C15H10N4O2 in P-1 by r2SCAN+rVV10 -> theoretical band gap 2.58 eV
La2Pt4AgSi3 in P-4m2 by r²SCAN -> resistivity times mean free path along worst axis 37.8 ×10⁻¹⁶ Ω m²
Na2U(PO4)2 in P-3 by r2SCAN+U -> distance to the next valence band of its spin 0.03 eV, distance to the valence top of the other spin 1.62 eV
Ta3Ir in Pm-3n by r²SCAN -> plasma frequency 3.86 eV, rms Fermi velocity 5.89 ×10⁵ m/s, resistivity times mean free path 19.7 ×10⁻¹⁶ Ω m²
Y4MgCu3 in Pmmm by r²SCAN -> absorption of a small sphere in water (400 to 700 nm) 25 μm²/μm³, absorption of a small sphere in water (700 to 1350 nm) 8.1 μm²/μm³
SrInBr2Cl in P21/m by r2SCAN+rVV10 -> volume 33.0 Å³ per atom
BaCu2Ga in P63/mmc by r²SCAN -> wavelength (dip in reflectance) 400 nm, reflectance (dip in reflectance) 23 %
Cs3KAu6S5 in P31m by HSE -> theoretical band gap 3.05 eV
MgMnFeO4 in P4122 by r2SCAN+U -> formation energy -2.19 eV per atom
Ca3NiSn4 in Pmmn by r²SCAN -> plasma frequency 2.90 eV, rms Fermi velocity 4.05 ×10⁵ m/s, resistivity times mean free path 26.1 ×10⁻¹⁶ Ω m², lowest plasma frequency 2.59 eV, highest plasma frequency 3.27 eV, resistivity times mean free path along best axis 23.3 ×10⁻¹⁶ Ω m²
K4AgBr6 in P4/mnc by r2SCAN+rVV10 -> distance to the next valence band of its spin 0.00 eV
CaLuCuSe2S in Cmcm by r2SCAN shifted to the HSE06 gap -> refractive index at 589 nm (along a) 2.83, refractive index at 589 nm (along b) 2.79, refractive index at 589 nm (along c) 2.78
Y3Zn9Sn2 in Immm by r²SCAN -> formation energy -0.39 eV per atom
Fe2Pd5Pt2 in C2/m by HSE -> theoretical band gap 0.00 eV
OsI2F6 in P-1 by r2SCAN+rVV10 -> magnetic moment 0.00 μB per atom
K2CuCr2O8·2H2O in P-1 by r2SCAN shifted to the HSE06 gap -> refractive index at 589 nm (at 36° from c) 1.86, refractive index at 589 nm (at 55° from c) 1.88, refractive index at 589 nm (at 35° from b) 1.92